First-principles data

CdAl4P4Se in R3m, #160, neutral native aluminum interstitial, 40-atom cell by r2SCAN → calculated widest gap near the Fermi level 0.586 eV, calculated gap between filled and empty levels 0.000 eV
aluminum bismuth selenide (AlBiSe) in P2_1/m, #11, nanosheet, 1 layer by r2SCAN → calculated band gap 1.45 eV
W6PCl17 in Imm2, #44, neutral tungsten vacancy (8-fold site), 24-atom cell, from the pure elements by r²SCAN+D3(BJ) → defect formation energy 2.50 eV
intermetallic Ca2PtZn3Ga4 in P-4m2, #115, neutral gallium on the calcium site, 30-atom cell by r2SCAN → density of states within about 0.4 eV of the Fermi level 0.394 states/eV per atom
scandium iron silicide (Sc3FeSi3) in C2/m, #12, nickel replacing iron, 1 in 6 by HSE06 (remark: doubtful: it includes the strain energy of another functional's geometry) → substitution energy -1.82 eV
(010) Sc3GeTe2 surface in C2/c, #15, 6.0 Å film by PBEsol → surface energy 1.43 J/m²
scandium aluminum nitride (ScAlN2), (001)-oriented slab, about 8 Å thick ({100} on the underlying cubic axes), with Ga for the outermost Sc by HSE12 → electron affinity 3.41 eV
intermetallic Mg2NbRh4In in P4/mmm, #123, neutral rhodium vacancy, 32-atom cell, from the pure elements by r2SCAN → defect formation energy 2.06 eV
palladium germanide (Pd8Ge) in I4/mmm, #139 by HSE12s → density of states within about 0.4 eV of the Fermi level 0.779 states/eV per atom
BaMnP2Se8 in P-3, (10-10) surface, 10.5 Å film by r2SCAN → surface energy 0.12 J/m²
Rb2Te5 in C2/m, (001) surface, 5.1 Å film by r2SCAN → ionization potential 3.52 eV
ScMn2Ga4 in I4/mmm, (101) surface, 4.0 Å film by PBEsol → work function 4.66 eV
intermetallic NbW, (111)-oriented slab, about 7 Å thick by r²SCAN+SOC → density of states within about 0.2 eV of the Fermi level 0.958 states/eV per atom
zirconium carbide (Zr2C) in C2/m, #12 by HSEsol → density of states within about 0.4 eV of the Fermi level 0.447 states/eV per atom
platinum antimonide (Pt8Sb) in I4/mmm, #139, (100) surface, 8.4 Å film by SCAN+rVV10 → density of states within about 0.2 eV of the Fermi level 1.079 states/eV per atom
Hf4Ni4Bi3Sb in Fmm2 by PET-OMat-S (machine-learned potential) (remark: doubtful: it includes the strain energy of another functional's geometry) → energy of formation -0.39 eV per atom
titanium oxide (TiO2) in Pnma, #62, (001) surface, 9.0 Å film by Buckingham (force field) → surface energy 0.73 J/m² [observed: TiO2 (rutile, P42/mnm): mean surface energy 2.2 J/m² (anhydrous surface)]
(110) Al2AsBi surface in I-42d, #122, 10.6 Å film by TPSS → electron affinity 4.27 eV
PbSi5Ge6 in P3m1, #156, bismuth replacing germanium (site 2 of 6), 1 in 18 by r2SCAN → substitution energy 1.21 eV
(110) intermetallic ScRu2Bi surface in Fm-3m, #225, 6.8 Å film by PBEsol+DMFT → largest lasting moment of a d shell in the paramagnet 0.153 μB, largest instantaneous moment of a d shell 1.458 μB, mass enhancement of the quasiparticles 1.169
calcium zinc oxide (CaZnO2) in Pnma, #62, (001) surface, 5.3 Å film by HISS → electron affinity 2.36 eV
intermetallic YNi4Ga6 in P-6m2, #187, neutral gallium vacancy (12-fold site), 33-atom cell, from the pure elements by r2SCAN → defect formation energy 1.82 eV
La2PoTe in P4/mmm by BEEF-vdW → volume 36.1 Å³ per atom
BaCaAsP in P3m1, #156 by BEEF-vdW → volume 30.9 Å³ per atom
ruthenium nickel boride (Ru2NiB2) in P4/mbm, #127, neutral interstitial hydrogen atom, 40-atom cell by LDA → density of states within about 0.4 eV of the Fermi level 0.635 states/eV per atom
KBiSeTe in R3m, #160 by r²SCAN+D4 → mean electron mass 0.18 electron masses
intermetallic Y6PtIn2 in P-62m, #189, lead replacing indium, 1 in 6 by r2SCAN → density of states within about 0.4 eV of the Fermi level 1.212 states/eV per atom
NbMo2Se4Te2, neutral Te-on-Se antisite (next to 2 Mo and 1 Nb) in a sheet, 27-atom cell by r2SCAN → density of states within about 0.4 eV of the Fermi level 0.482 states/eV per atom
monoclinic BaCO3, neutral interstitial copper atom, 40-atom cell by r²SCAN+rVV10 → net spin moment of the cell 1 μB, largest spin moment on one atom 0.305 μB
intermetallic HfPt6Cu in P4/mmm, #123, nickel replacing copper, 1 in 4 by HSE03 → density of states within about 0.4 eV of the Fermi level 0.618 states/eV per atom, spin polarisation near the Fermi level 0.76 %, largest spin moment on one atom 1.570 μB
Ti3Fe2Pd in P4/mmm, (110) surface, 10.1 Å film by r²SCAN+rVV10 → calculated band gap 0.00 eV
Ag3AsO4 in P-43n by PBEsol → density of states within about 0.4 eV of the Fermi level 0.313 states/eV per atom